{"formula": "film of cubic Si(110) on monoclinic Cu₂GeSe₃(010)", "xc": "r2SCAN+rVV10 with HSE06 band edges", "VBO (film relative to the substrate) [eV]": -0.412, "CBO (film relative to the substrate) [eV]": 0.220}
{"formula": "P3121 Te(10-10) on P21/m In6S7(001)", "xc": "r2SCAN+rVV10 with HSE06 band edges", "VBO (film relative to the substrate) [eV]": 0.519, "CBO (film relative to the substrate) [eV]": 0.226}
{"formula": "Fm-3m K2Te(110) on Ama2 Sr2SnS4(010)", "xc": "r2SCAN+rVV10 with HSE06 band edges", "VBO (film relative to the substrate) [eV]": 0.547, "CBO (film relative to the substrate) [eV]": -0.257}